1. Al$_{3}$Mn (I4/mmm), (001) surface, MnAl-terminated, with 2 Al beneath: r²SCAN work function Φ 4.45 eV
2. Cu$_{2}$GeSTe$_{3}$Zn (Cm), (110) surface, terminated by half a plane of Te, with Cu beneath: r²SCAN+rVV10 work function Φ 5.27 eV
3. HgPSbSn$_{3}$ (P2$_{1}$/m), (100) surface, Hg-terminated, with Sn and SnSb beneath: r²SCAN+rVV10 work function Φ 3.94 eV
4. AlRh$_{4}$TiZn$_{2}$ (P4/mmm), (001) surface, terminated by half a plane of ZnAl, with 2 Rh beneath: r²SCAN work function Φ 4.31 eV
5. Mn$_{12}$P$_{7}$Sm$_{2}$ (P-6), (11-20) surface, P-terminated, with Mn beneath: r²SCAN work function Φ 3.42 eV
6. SV$_{2}$ (P4/nmm), (001) surface, S-terminated, with V beneath: r²SCAN+rVV10 work function Φ 4.44 eV
7. Ni$_{4}$PdTa (F-43m), (100) surface, Pd-terminated, with 2 Ni beneath: r²SCAN work function Φ 4.83 eV
8. Hf$_{3}$S$_{6}$Sc (C2/m), (001) surface, terminated by half a plane of Hf, with 3 S beneath: r²SCAN work function Φ 3.48 eV